Calculated properties

| Compound | Space group | Case | Functional | Calculated band gap [eV] |
|---|---|---|---|---|
| rutile WO2 | P42/mnm | - | HSE06 | 0.00 |
| CmPd3 | - | film with its surfaces parallel to the (111) planes, approx. 7 Å thick, with Zr on the outermost Cm sites | r2SCAN | 0.00 |
| (100) NiCr2B2 surface | Immm, orthorhombic | 10.6-Å-thick slab | HISS | 0.00 |
| LiSc2NbN4 | Fmm2 | - | HSE06 | 1.63 |
| Ru2Ti3Hf | Amm2, orthorhombic | - | r2SCAN | 0.00 |
| Pt7Ni2 | - | (11-20) film, about 7 Å thick ({211} on the underlying cubic axes), with Ir for the outermost Pt | HSEsol | 0.00 |
| Ru2FeB3 | R32, rhombohedral | - | HSE06 | 0.00 |
| (001) KHSe3 surface | P-1, triclinic | 6.3-Å-thick slab | HSE06 | 2.32 |